First-principles data

- TaTeSe3 (Ama2, #40): DFT (PBEsol) ΔH_f -0.5 eV per atom